| Crystal | Symmetry | System | Method | Remark | Result |
|---|---|---|---|---|---|
| I₂K₂Na₂O | #139 | - | DFT-PBEsol | doubtful | directional harmonic mean hole mass ⟨1/m_h*⟩⁻¹ 1.468 m0 |
| HfO₄V | #4 | +2% biaxial strain in the (010) plane | PET-OMat-S (machine-learned potential) | - | E_strain 7.248 meV per atom; mean in-plane stress σ_∥ (positive = tensile) 4.901 GPa |
| MoS₂Se₂W | #6 | +2% biaxial strain in the (001) plane | GFN1-xTB (tight binding) | doubtful: it relaxed to a cell whose proportions differ from the given one's by over 8% | E_strain 8.464 meV per atom; mean in-plane stress σ_∥ (positive = tensile) 3.586 GPa |
| InGa2As3 | I-4m2 | - | CHGNet 0.3.0 (machine-learned potential) | - | lowest zone-centre optic mode frequency (negative when imaginary) 40.17 cm-1 |
| K2PbBr6 | P4/mnc | - | DFT (r2SCAN) | - | mass per unit volume 4.134 g/cm^3; mean nearest-neighbour distance 2.888 Å; lattice constant a 7.369 Å; c-axis lattice parameter 11.31 Å; average distance from the Pb site to its 6 nearest neighbors 2.722 Å |
| GeInSbSe₄ | - | 2D form | rSCAN | doubtful | electron affinity (EA) 5.16 eV |
| ordered MnP₀.₅As₀.₅ | #187 | - | DFT (r2SCAN) | doubtful: it includes the strain energy of another functional's geometry | formation enthalpy -0.41 eV per atom |
| O₆Pb₂SnTi | #87 | -2% biaxial strain in the (100) plane | PET-MAD-S 1.6 (machine-learned potential) | - | atomic volume 12.6 A^3/atom |
| GeSb2Te4 | R-3m | -0.5% biaxial strain in the (0001) plane | WC | - | atomic volume 29.5 A^3/atom |
| N₅Sc₄Y | #71 | -1.5% biaxial strain in the (001) plane | PET-OMat-S (machine-learned potential) | - | atomic volume 11.9 A^3/atom |
| Al₃B₃N₈Sc₂ | #6 | - | DFT-PBEsol | - | electron band mass 1.16 m0 |
| CsAsBr4 | Cmmm | on the lattice of CsAsI4 | DFT (r2SCAN) | - | mean nearest-neighbour distance 2.899 Å; average distance from the Br site to the atoms in its nearest-neighbour shell 2.746 Å |
| WMoC | R3m | - | DFT (LDA) | - | DOS within ~0.2 eV of E_F 0.495 states/eV per atom; average v_F 5.785 10⁵ m/s |
| AlCl₂P₂Sb | #10 | - | SevenNet-l3i5 (machine-learned potential) | doubtful: it relaxed to a cell whose proportions differ from the given one's by over 8%; without LO-TO splitting | highest optical phonon frequency at Γ 461 cm-1 |
| Mo₃N₄Ti | #12 | - | DFT (r2SCAN) | - | formation enthalpy -0.82 eV per atom |
| Li₂NbO₆Ta | #148 | +1.6% biaxial strain in the (0001) plane | DFT-PBEsol | - | directional harmonic mean hole mass ⟨1/m_h*⟩⁻¹ 1.775 m0; E_strain 3.675 meV per atom; mean in-plane stress σ_∥ (positive = tensile) 3.770 GPa |